Computed values

formula & symmetry & case & method & result \\
\hline
CaLa$_{4}$Au$_{5}$ & P4/mmm, no. 123 & - & r2SCAN meta-GGA & mean atomic volume 26 Å3/atom \\
YZr5N6 & C2/m & (010) surface, 4.9 Å film & r2SCAN meta-GGA & average nearest-neighbor distance ⟨d$_{NN}$⟩ 2.236 Å; slab thickness between the outermost nuclei 3.179 Å; smallest interatomic separation 2.221 Å \\
Sc2FeCo3 & R-3m & - & DFT (PBEsol) & mean density of states in a window of roughly ±0.4 eV centred on E$_{F}$ 1.069 states/eV per atom; spin polarization around the Fermi energy -24.55 %; largest atomic spin magnetic moment 1.933 Bohr magnetons \\
monoclinic PtNiCoSi3 & Pm, monoclinic & - & PET-OMat-S (machine-learned potential) & compression modulus 185 GPa \\